Calculated properties

Crystal  Method  Remark  Minimum energy thermochemically required for the reaction at 0 K [eV]
gas-phase dissociative ionization e⁻ + Sb(SiMe3) → Sb + SiMe3⁺ + 2 e⁻  ωB97M-V//ωB97X-D3(BJ)  not checked against measurements  8.44